With HSE, we obtain for Zr(i) diffusion in wurtzite AlN (path: the lowest for long-range travel within one plane, charge +2) (remark: not checked against measurements) a lowest principal value of the elastic dipole difference, saddle point minus orientation-averaged ground state (positive = expansive) of -8.3 eV, a middle principal value of the elastic dipole difference between the transition state and the orientational average of the ground state, positive for expansion of -4.1 eV and a highest principal value of the activation elastic dipole tensor (saddle point minus orientation-averaged ground state, positive for expansion) of 1.9 eV.
Calculations on Br(i) diffusion in Si-I (path: the lowest for long-range travel, charge +1) with GGA-PBEsol (remark: a change of spin could lower the barrier; a rival form or path lies close; the same calculation in r2SCAN missed its lab check) yield a lowest principal value of the elastic dipole difference, saddle point minus orientation-averaged ground state (positive = expansive) of -4.0 eV, a middle principal value of the elastic dipole difference between the transition state and the orientational average of the ground state, positive for expansion of 1.8 eV and a highest principal value of the activation elastic dipole tensor (saddle point minus orientation-averaged ground state, positive for expansion) of 7.0 eV.
Calculations on Cl(i) diffusion in wurtzite GaN [P63mc] (path: the lowest for long-range travel within one plane, charge -1) with GGA-PBEsol (remark: a rival form or path lies close; not checked against measurements) yield a lowest principal value of the elastic dipole difference, saddle point minus orientation-averaged ground state (positive = expansive) of 1.2 eV, a middle principal value of the elastic dipole difference between the transition state and the orientational average of the ground state, positive for expansion of 6.5 eV and a highest principal value of the activation elastic dipole tensor (saddle point minus orientation-averaged ground state, positive for expansion) of 9.6 eV.
Calculations on W(i) diffusion in 3C-SiC (path: the lowest for long-range travel, charge +1) with HSE (remark: not checked against measurements) yield a lowest principal value of the elastic dipole difference, saddle point minus orientation-averaged ground state (positive = expansive) of -7.5 eV, a middle principal value of the elastic dipole difference between the transition state and the orientational average of the ground state, positive for expansion of -5.5 eV and a highest principal value of the activation elastic dipole tensor (saddle point minus orientation-averaged ground state, positive for expansion) of 0.8 eV.
Calculations on Cl(i) diffusion in alpha-Al2O3 [R-3c] (path: the lowest for long-range travel, charge +1) with r²SCAN (remark: a rival form or path lies close; not checked against measurements) yield a lowest principal value of the elastic dipole difference, saddle point minus orientation-averaged ground state (positive = expansive) of -16.7 eV, a middle principal value of the elastic dipole difference between the transition state and the orientational average of the ground state, positive for expansion of -2.9 eV and a highest principal value of the activation elastic dipole tensor (saddle point minus orientation-averaged ground state, positive for expansion) of 13.2 eV.
With GGA-PBEsol, we obtain for H(i) diffusion in ordered Hf0.5Zr0.5O2 [Pc] (an ordered alloy, path: the lowest for long-range travel within one plane, charge +1) (remark: a rival form or path lies close; not checked against measurements) a lowest principal value of the elastic dipole difference, saddle point minus orientation-averaged ground state (positive = expansive) of -4.5 eV, a middle principal value of the elastic dipole difference between the transition state and the orientational average of the ground state, positive for expansion of -0.4 eV and a highest principal value of the activation elastic dipole tensor (saddle point minus orientation-averaged ground state, positive for expansion) of 7.4 eV.
With GGA-PBEsol, we obtain for W(i) diffusion in diamond (C) (path: the lowest for long-range travel, charge 0) (remark: a rival form or path lies close; the same calculation in r2SCAN missed its lab check) a lowest principal value of the elastic dipole difference, saddle point minus orientation-averaged ground state (positive = expansive) of -34.0 eV, a middle principal value of the elastic dipole difference between the transition state and the orientational average of the ground state, positive for expansion of 22.1 eV and a highest principal value of the activation elastic dipole tensor (saddle point minus orientation-averaged ground state, positive for expansion) of 36.1 eV.
With r²SCAN, we obtain for Cl migration by the vacancy mechanism in monoclinic ZrO2 [P21/c] (path: the lowest for long-range travel within one plane, on O's site, paired with a vacancy of O, charge +1) (remark: a rival form or path lies close; not checked against measurements) a lowest principal value of the elastic dipole difference, saddle point minus orientation-averaged ground state (positive = expansive) of -12.1 eV, a middle principal value of the elastic dipole difference between the transition state and the orientational average of the ground state, positive for expansion of 3.4 eV and a highest principal value of the activation elastic dipole tensor (saddle point minus orientation-averaged ground state, positive for expansion) of 14.7 eV.
With DD-r2SCAN, we obtain for P(i) diffusion in baddeleyite-type HfO2 (path: the lowest for long-range travel within one plane, charge -1) (remark: not checked against measurements) a lowest principal value of the elastic dipole difference, saddle point minus orientation-averaged ground state (positive = expansive) of 3.5 eV, a middle principal value of the elastic dipole difference between the transition state and the orientational average of the ground state, positive for expansion of 18.9 eV and a highest principal value of the activation elastic dipole tensor (saddle point minus orientation-averaged ground state, positive for expansion) of 23.3 eV.
With HSE, we obtain for Be(i) diffusion in beta-Ga2O3 (path: the lowest for long-range travel along one line, charge +2) (remark: not checked against measurements) a lowest principal value of the elastic dipole difference, saddle point minus orientation-averaged ground state (positive = expansive) of -1.4 eV, a middle principal value of the elastic dipole difference between the transition state and the orientational average of the ground state, positive for expansion of 1.7 eV and a highest principal value of the activation elastic dipole tensor (saddle point minus orientation-averaged ground state, positive for expansion) of 6.2 eV.
With HSE, we obtain for Cu migration by the interstitial mechanism in Si2N2O [Cmc21] (path: the lowest for long-range travel along one line, charge +1) (remark: not checked against measurements) a lowest principal value of the elastic dipole difference, saddle point minus orientation-averaged ground state (positive = expansive) of 3.5 eV, a middle principal value of the elastic dipole difference between the transition state and the orientational average of the ground state, positive for expansion of 4.1 eV and a highest principal value of the activation elastic dipole tensor (saddle point minus orientation-averaged ground state, positive for expansion) of 8.1 eV.
Calculations on B migration by the interstitial mechanism in ZrSiO4 [I41/amd] (path: the lowest for long-range travel along one line, charge +3) with r²SCAN (remark: not checked against measurements) yield a lowest principal value of the elastic dipole difference, saddle point minus orientation-averaged ground state (positive = expansive) of -6.2 eV, a middle principal value of the elastic dipole difference between the transition state and the orientational average of the ground state, positive for expansion of 4.7 eV and a highest principal value of the activation elastic dipole tensor (saddle point minus orientation-averaged ground state, positive for expansion) of 7.9 eV.
With RPBE, we obtain for vacancy-mediated Zr diffusion on the Mo sublattice in body-centered cubic Mo (path: the lowest for long-range travel) (remark: the same calculation in PBEsol missed its lab check) a lowest principal value of the elastic dipole difference, saddle point minus orientation-averaged ground state (positive = expansive) of -3.7 eV, a middle principal value of the elastic dipole difference between the transition state and the orientational average of the ground state, positive for expansion of 1.5 eV and a highest principal value of the activation elastic dipole tensor (saddle point minus orientation-averaged ground state, positive for expansion) of 3.0 eV.
With r²SCAN, we obtain for N(i) diffusion in zinc-blende GaAs [F-43m] (path: the lowest for long-range travel, charge 0) (remark: this method missed its lab check) a lowest principal value of the elastic dipole difference, saddle point minus orientation-averaged ground state (positive = expansive) of -2.2 eV, a middle principal value of the elastic dipole difference between the transition state and the orientational average of the ground state, positive for expansion of -1.2 eV and a highest principal value of the activation elastic dipole tensor (saddle point minus orientation-averaged ground state, positive for expansion) of 5.5 eV.
With r²SCAN, we obtain for B(i) diffusion in β-Si3N4 (path: the lowest for long-range travel along one line, charge -1) (remark: a rival form or path lies close; not checked against measurements) a lowest principal value of the elastic dipole difference, saddle point minus orientation-averaged ground state (positive = expansive) of -21.1 eV, a middle principal value of the elastic dipole difference between the transition state and the orientational average of the ground state, positive for expansion of 12.3 eV and a highest principal value of the activation elastic dipole tensor (saddle point minus orientation-averaged ground state, positive for expansion) of 27.6 eV.
Calculations on As migration by the vacancy mechanism in rock-salt TiN [Fm-3m] (path: the lowest for long-range travel, on N's site, paired with a vacancy of N) with RPBE (remark: a rival form or path lies close; not checked against measurements) yield a lowest principal value of the elastic dipole difference, saddle point minus orientation-averaged ground state (positive = expansive) of 5.1 eV, a middle principal value of the elastic dipole difference between the transition state and the orientational average of the ground state, positive for expansion of 8.1 eV and a highest principal value of the activation elastic dipole tensor (saddle point minus orientation-averaged ground state, positive for expansion) of 21.8 eV.
With HSE, we obtain for Ge(i) diffusion in rock-salt MgO (path: the lowest for long-range travel, charge +2) (remark: not checked against measurements) a lowest principal value of the elastic dipole difference, saddle point minus orientation-averaged ground state (positive = expansive) of -8.2 eV, a middle principal value of the elastic dipole difference between the transition state and the orientational average of the ground state, positive for expansion of 5.9 eV and a highest principal value of the activation elastic dipole tensor (saddle point minus orientation-averaged ground state, positive for expansion) of 13.5 eV.
With GGA-PBEsol, we obtain for vacancy-mediated Mn diffusion on the Nb sublattice in Nb [Im-3m] (path: the lowest for long-range travel) (remark: an unconfirmed saddle; this method missed its lab check) a lowest principal value of the elastic dipole difference, saddle point minus orientation-averaged ground state (positive = expansive) of 0.6 eV, a middle principal value of the elastic dipole difference between the transition state and the orientational average of the ground state, positive for expansion of 6.9 eV and a highest principal value of the activation elastic dipole tensor (saddle point minus orientation-averaged ground state, positive for expansion) of 6.9 eV.